Calculated properties

CaAgZnSi2 [I-4m2]
functional: OFR2
volume per atom: 18 Å^3/atom